Calculations on Lu2BaO4 in Fd-3m, No. 227 with r²SCAN yield an elastic constant (C11) of 146 GPa, an elastic constant (C12) of 107 GPa and an elastic constant (C44) of 50.8 GPa.